How well do first-principles methods describe ThCd2 (P6/mmm)?

Lattice constant a. In the lab it is 5.005 Å (AlB2 type). Calculations give 5.062 Å with r2SCAN and 5.024 Å with PBEsol.

Lattice constant c. Measurements give 3.514 Å (AlB2 type). Calculations give 3.437 Å with r2SCAN and 3.363 Å with PBEsol.